Task: estimate the PBEsol result for disorder due to antisite defects in Al3Y in #194 (long-range order parameter 0.00, where 1 is ordered and 0 random) (remark: the lattice partly rebuilt itself on relaxing; a cell changed shape, which a film might not allow).
Answer: d_min(Y–Y) 3.20 Å, shortest Y–Al distance 2.80 Å and d_min(Al–Al) 2.48 Å

Task: estimate the optB88-vdW on rev-vdW-DF2 geometries result for an ordered monolayer of the amine C6H7N (R-NH2 → RNH2*, R = phenyl) on bare θ-TaN(0001), ending in Ta (3.36 molecules per nm², 1 per cell) (remark: this kind of calculation missed its lab check; such changes were mostly too negative; noisy by about 0.05 eV; a ring has leant over, and binds through its carbons).
Answer: work function change upon coating -2.55 eV

Task: estimate the r²SCAN+rVV10 result for ZrO2 in the tetragonal P42/nmc structure with Ho replacing 18.8% of the cations, charge-balanced by vacancies on 4.69% of the O sites (stress-free, one quasi-random Zr26Ho6O61 cell) (remark: nearer to cubic than to tetragonal).
Answer: mean Ho charge state from Bader partitioning, positive for electron loss 2.22 e, mean Zr charge state from Bader partitioning, positive for electron loss 2.69 e and mean O charge state from Bader partitioning, positive for electron loss -1.36 e

Task: estimate the r²SCAN+rVV10 with HSE06 band edges result for interstitial Ar in rhombohedral Sb2Te3 in R-3m (with the pure elements as reservoirs) (remark: an unsure finite-size correction; a lower state may be missing; not converged with the cell's size; not checked against measurements).
Answer: defect formation energy at mid-gap 2.05 eV and energetically most favorable charge state, Fermi level halfway between VBM and CBM 0.00 e

Q: What does ωB97M-V//r²SCAN+rVV10 give for the ligand transfer F* + AlCl3 → Cl* + AlFCl2, which hands Cl to a top In atom (originally bonded to 6 F) on (01-12) InF3 (1.17 nm² cell) (remark: not checked against measurements)?
A: The E(most strongly bound state found) − E(separated reactants) is -3.11 eV and the reaction energy from the deepest bound state found to the separated products is 2.55 eV.

Q: What does r2SCAN give for a Zn atom (bonded to 4 O; 3.04 Å from the defect) at an O vacancy (charge 0; the missing O was bonded to 3 In; nearest metals In at 1.8 Å, In at 1.9 Å, In at 2.4 Å, Zn at 3.0 Å and In at 3.8 Å) in amorphous In-Zn-O with In:Zn = 5:1 (remark: not checked against measurements; a learned potential made the glass; with the core hole its sign may differ)?
A: The Zn 1s XPS binding energy shift (initial-state approximation) referenced to the mean of all Zn sites in the defect-free film is 0.16 eV and the Zn 1s binding energy shift in the initial-state approximation, relative to the same atom without the defect is 0.06 eV.

Task: estimate the r²SCAN on HSE06 geometries result for the (Zr_Hf + O_i) complex in baddeleyite-type HfO2 (charge +1, spin 1/2, about C1 symmetry) (remark: this charge is never the stable one).
Answer: net unpaired spin on all hafnium atoms combined -0.01 electrons, net unpaired spin on all oxygen atoms combined 1.02 electrons and net unpaired spin on all zirconium atoms combined -0.01 electrons

Q: What does r²SCAN on HSE06 geometries give for the Bi_Si defect in α-quartz SiO2 (charge 0, spin 1/2, about C1 symmetry, nucleus: O with 1 Si at 1.62 Å and 1 Bi at 2.11 Å, with the most spin) (remark: the sign means little, as η is near 1)?
A: The oxygen-17 quadrupole coupling constant (QCC) is -5.37 MHz.

Q: What does LAK on r²SCAN geometries give for 3C-SiC (space group F-43m) doped with 1.5×10²¹ cm⁻³ Cd occupying 3.12% of the C sites (periodic array of neutral dopants, at the undoped r2SCAN lattice, no spin-orbit coupling) (remark: not checked against measurements; its carriers are neither clearly free nor bound)?
A: The calculated Cd p in-gap level position (majority spin, mean) relative to the valence band maximum is 1.89 eV, the calculated bottom of the Cd p in-gap level in the majority-spin channel, referenced to the valence band maximum is 1.52 eV, the calculated majority-spin Cd p gap-level top, E − E_VBM is 2.19 eV, the in-gap Cd p-level filling (majority spin) is 100 % and the Cd weight of the majority-spin Cd p gap level is 29 %.

Task: estimate the r²SCAN+rVV10 result for the band of the C-H stretch of CH bonded to two C and Ru (the lower in wavenumber of 2 such; 4 modes per cell) at the reacting site after the step RuCp2 → Ru(C5H5)* + C5H5* on bare Ru(0001) (1.0 nm² cell) (remark: the product may have lower forms).
Answer: average bond length for the stretching mode 1.085 Å and interatomic force constant along the bond axis, from the Cartesian Hessian 32.4 eV/Å²

Q: What does optB86b-vdW on r²SCAN geometries give for vacancy-mediated silicon self-diffusion in ZrSi2 in #63 (self-diffusion, axes c < a < b, rich limits set by the pure elements or spontaneous vacancies, ignoring other compounds) (remark: the same calculation in r2SCAN missed its lab check; diffusion in real samples may be far faster)?
A: The activation energy of diffusion with equilibrium vacancies, Zr-rich is 1.14 eV and the activation energy of diffusion with equilibrium vacancies, Si-rich is 2.15 eV.

Task: estimate the B3LYP-D4/C-PCM result for the transition state in the aqueous cleavage of the Si-H bond of Si(CH3)3-H (a cluster model of hydrogen-rich SiC or SiCO) by HF2⁻ (3 further explicit waters, etchant at 1 mol/L, direct path with no adduct; at this point: Si-F forms, Si-H breaks and H transfer).
Answer: Si–H_LG distance (LG: leaving group) 1.860 Å, imaginary frequency (absolute value) 314 cm⁻¹, d(Si–F) of the forming bond 1.805 Å and entering group–reaction centre–leaving group angle 178 deg

Task: estimate the r²SCAN ΔSCF on r²SCAN+rVV10 geometries result for an N atom (bonded to 2 C and Si) of intact adsorbed SiMe2(NMe2)2 on bare Si0.5Ge0.5(100) in the p(2×2) buckled-dimer reconstruction (coverage 0.82 per nm²) (remark: its lab check passed, but had no case like this; one random arrangement of the alloy; at best metastable, as a reacted form is lower).
Answer: N 1s binding energy (referenced to the vacuum level of the adsorbate-free surface, calibrated to one measured line) 404.52 eV

Q: What does HISS give for H_i near the SiO2/Al0.25Ga0.75N interface, both polar faces of Al0.25Ga0.75N (1.5 Å into the amorphous SiO2 from interface 1, the metal face, (0001), of Al0.25Ga0.75N against SiO2, bonded to 1 O at charge +1, bonded to 1 Ga at charge -1) (remark: one site in one model; the same calculation in HSE06 missed its lab check)?
A: The E(+1/-1) − E_V, with E_V of Al0.25Ga0.75N is 2.97 eV.

Task: estimate the PBEsol on rescaled r²SCAN geometries result for Ti3SiC2 in #194.
Answer: E_f -0.92 eV atom⁻¹

Task: estimate the r²SCAN with half a core hole result for an O atom (neighbours In at 2.00 Å (which has 5 O), In at 2.09 Å (5 O), In at 2.12 Å (6 O)) in amorphous InGaZnO_x (In/Ga/Zn molar ratio 10/1/1) (defect-free, quenched sample 7, 1 eV broadening, energy scale calibrated to ZnO's measured peak) (remark: such values missed their lab check; a learned potential made the glass).
Answer: O K-edge absorption onset at a cross section of 0.25 Mb 531.20 eV, center of gravity of the O K-edge absorption from 528 to 548 eV 538.63 eV, photon energy of the 1st of 4 absorption maxima at the oxygen K edge 533.1 eV, O K-edge absorption peak energy (2nd of 4 peaks) 536.9 eV, O K-edge photoabsorption peak location (no. 3 of 4) 542.0 eV and X-ray absorption peak energy E_p (O K edge, 4th of 4 peaks) 544.1 eV